With r2SCAN+rVV10, we obtain for rhombohedral PtSn3S8 in No. 166 (T = 600 K) a median group velocity of heat-carrying phonons along the direction of lowest thermal conductivity of 1.4 km/s and a τ_median of heat carriers along the axis of smallest κ of 36 ps.